DFT results

Crystal & System & Method & Remark & Si 2p3/2 core-level binding energy (CLBE, Fermi-level reference, aligned to one measured peak) [eV] & Si 2p3/2 chemical shift referenced to the substrate's own Si 2p3/2 line [eV] \\
\hline
bare (010) surface of NiSi (space group Pnma, b < a and b < c) & Si atom (in Br3Si; bonded to 3 Br, and to Si of the surface) of reacted SiBr4 (split into Br3Si (on Ni and Si) and Br (on Si)), at a coverage of 0.89/nm² & RPBE ΔSCF on r²SCAN+rVV10 geometries & its lab check passed, but had no case like this; the thin slab distorts; the surface is metastable, as it has a lower form; other products may be lower & 101.61 & 1.93 \\